* Ba₄Ge (barium germanide) (Im3̄m): a learned potential, on a structure that the potential relaxed and DFT didn't MLIP-relaxed volume (no DFT relaxation) 49.21 Å³/atom, ΔEf with both energy and relaxation from an ML potential instead of DFT -0.149 eV per atom, machine-learned force field energy above the hull of competing phases (MLFF-optimised geometry, not optimised by DFT) 202 meV/atom